Simulation summary

SG4 predicts that the (100) surface of ScZr2Au6 in C2/m (8.6 Å film) has an E_vac − E_F of 3.69 eV.
SCAN+rVV10 predicts that the In₂Te (100) surface in Cmcm, No. 63 (6.5 Å thick) has an E_vac − E_F of 4.28 eV.
hybrid DFT (HSE06) predicts that the ScCo₆Ge₆ (101̄1) surface in P6/mmm, No. 191 (3.8 Å thick) has an E_vac − E_F of 4.58 eV.
optB88-vdW predicts that the (010) face of tungsten diphosphide (WP₂) in C2/m, No. 12 (9.4 Å thick) has an E_vac − E_F of 5.16 eV.
hybrid DFT (HSE06) predicts that the (101) surface of BaYCo4P4 in P4/mmm (7.0 Å film) has an E_vac − E_F of 4.34 eV.
hybrid DFT (HSE06) predicts that the BaInGa₂Ge (100) surface in C2, No. 5 (9.7 Å thick) has an E_vac − E_F of 3.58 eV.
DFT (r2SCAN) gives the SnSb₃ (0001) surface in R3̄m, No. 166 (11.0 Å thick) an E_vac − E_F of 4.62 eV.
r2SCAN+rVV10 gives the Ti₂Rh₆B (111) surface in Fm3̄m, No. 225 (4.5 Å thick) an E_vac − E_F of 5.12 eV.
r2SCAN+SOC predicts that the Ta₄Nb₃ (0001) surface in R3̄m, No. 166 (19.8 Å thick) has an E_vac − E_F of 3.99 eV.
DFT (r2SCAN) gives the LaNiGe₂ (001) surface in Pnma, No. 62 (5.2 Å thick) an E_vac − E_F of 3.65 eV.
DFT (r2SCAN) gives the (110) surface of Nb2W2Mo in Fmm2 (6.5 Å film) an E_vac − E_F of 3.95 eV.
DFT (r2SCAN) gives the NbWMo (100) surface in I4mm, No. 107 (11.1 Å thick) an E_vac − E_F of 4.07 eV.
rVV10 predicts that a freestanding sheet of CuAs₂Se in P3m1, No. 156 (2 layers thick) (remark: doubtful) has an E_vac − E_F of 4.54 eV.
DFT (r2SCAN) gives the (110) surface of ScAg8Zn2 in C2/m (4.0 Å film) an E_vac − E_F of 4.31 eV.
DFT-PBEsol predicts that the HfRhCoGa (110) surface in F4̄3m, No. 216 (6.5 Å thick) has an E_vac − E_F of 4.43 eV.
HSEsol+SOC predicts that a freestanding sheet of zirconium(IV) telluride (ZrTe₂) in R3̄m, No. 166 (1 layer thick) (remark: doubtful) has an E_vac − E_F of 4.88 eV.